Simulation summary

PBEsol gives Ru$_2$TiNiAl$_4$ (space group P4mm) a density of states within about 0.2 eV of the Fermi level of 0.650 states/eV per atom.